rev-vdW-DF2 predicts that the surface reaction C$_{2}$H$_{4}$(ads) + O(ads) → CH$_{2}$CH(ads) + OH(ads) on Ru(10-15) has a transition-state C–H bond length for the bond being broken of 1.52 Å, a forming H-O bond distance at the TS of 1.29 Å, a modulus of the imaginary harmonic frequency of the transition structure on a rigid slab of 1619 1/cm, a net Bader charge of the adsorbate at the transition state of -0.92 e and a zero-point vibrational energy correction to the forward reaction barrier of -0.14 eV.